Computed values

According to r²SCAN+rVV10, a 2H-moly disulfide(0001) slab (S-terminated, with Mo beneath) has a cleavage energy E$_{cl}$ of 24.0 meV/Å² and an average surface stress (f$_{xx}$ + f$_{yy}$)/2 (positive in tension) of 0.0 N/m.